Calculated properties

According to r2SCAN meta-GGA, Na2TiSb2S6 [C2/m] has an electron density of states mass of 6.8 m_e, an effective density of conduction states at 300 K of 4.4e+20 per cm³, a distance to the next conduction band of 0.00 eV, a hole mass of 0.25 m_e, a hole density of states mass of 0.84 m_e and an effective density of valence states at 300 K of 1.9e+19 per cm³.